{"compound": "orthorhombic RbBa2TaO5", "space_group": "Immm", "method": "HSE", "computed energy gap [eV]": 4.79}
{"compound": "rhombohedral Li2TlInCl6", "space_group": "R-3", "method": "r2SCAN+rVV10", "avg. Bader charge (Li) [e]": 0.91, "avg. Bader charge (Tl) [e]": 0.80, "avg. Bader charge (In) [e]": 1.75, "avg. Bader charge (Cl) [e]": -0.73}